When an O atom (neighbours In at 2.06 Å (which has 6 O), In at 2.09 Å (5 O), In at 2.13 Å (6 O)) in a-InGaZnO4 obtained at a quenching rate of 3 K ps⁻¹ (quenched, defect-free, sample ID 4, 1 eV broadening applied, energy calibrant: measured ZnO peak) is calculated with LAK with a full core hole on r²SCAN geometries (remark: such values missed their lab check; a learned potential made the glass), the E_onset (O K-edge, σ = 0.25 Mb) is 531.23 eV, the normalized first moment of the O K-edge XAS spectrum over 528–548 eV is 538.39 eV, the position of the 1st of 3 absorption peaks at the O K edge is 533.0 eV, the hν at the 2nd of 3 O K-edge absorption maxima is 537.5 eV and the position of the 3rd of 3 oxygen K-edge X-ray absorption peaks is 541.9 eV.